Simulation summary

At the transition-state theory on RPBE with PBEsol's prefactor level, a single tantalum atom on the (10-10) face of ruthenium (remark: the same calculation in r2SCAN+rVV10 missed its lab check on barriers; the slab's magnetism may be an artefact) shows a rate per path of hopping in the second easiest direction (25 °C) of 1.1e-09 s⁻¹, a rate per path of hopping in the second easiest direction (100 °C) of 1.9e-05 s⁻¹, a rate per path of hopping in the second easiest direction (250 °C) of 1.3 s⁻¹ and a rate per path of hopping in the second easiest direction (400 °C) of 610 s⁻¹.
According to transition-state theory on r²SCAN+rVV10 with PBEsol's prefactor, a single Fe adatom on Rh(110) (remark: this method missed its lab check on barriers; the slab's magnetism may be an artefact) has a rate per path of hopping in the second easiest direction (25 °C) of 1.4e-14 s⁻¹, a rate per path of hopping in the second easiest direction (100 °C) of 2.7e-09 s⁻¹, a rate per path of hopping in the second easiest direction (250 °C) of 0.0028 s⁻¹ and a rate per path of hopping in the second easiest direction (400 °C) of 6.2 s⁻¹.
At the transition-state theory on rev-vdW-DF2 with r²SCAN+rVV10's prefactor level, a single Pd adatom on bare monoclinic ZrO2(-111) (remark: the same calculation in r2SCAN+rVV10 missed its lab check on barriers) shows a rate per path of hopping in the second easiest direction (25 °C) of 1600 s⁻¹, a rate per path of hopping in the second easiest direction (100 °C) of 130000 s⁻¹, a rate per path of hopping in the second easiest direction (250 °C) of 1.8e+07 s⁻¹ and a rate per path of hopping in the second easiest direction (400 °C) of 2.8e+08 s⁻¹.
According to transition-state theory on rev-vdW-DF2, a single Fe atom on bare low-quartz SiO2(0001) whose surface is closed by siloxane bridges (remark: the same calculation in r2SCAN+rVV10 missed its lab check on barriers; the prefactor is assumed, and may be tenfold off; only a scale, as the barrier is under 3 kT) has a rate per path of hopping in the second easiest direction (25 °C) of 3.5e+11 s⁻¹, a rate per path of hopping in the second easiest direction (100 °C) of 7.8e+11 s⁻¹, a rate per path of hopping in the second easiest direction (250 °C) of 2.1e+12 s⁻¹ and a rate per path of hopping in the second easiest direction (400 °C) of 3.9e+12 s⁻¹.